Calculated properties

r2SCAN+rVV10 gives the reaction CCTBA → CO* + C11H10Co2O5* (dissociative adsorption) on bare Co(0001) surface (0.84 nm² cell) (remark: crowded by its periodic images) a R(Co-C) in the transition-state geometry, bond broken of 2.35 Å and a νi(TS), lower bound of 154 cm⁻¹.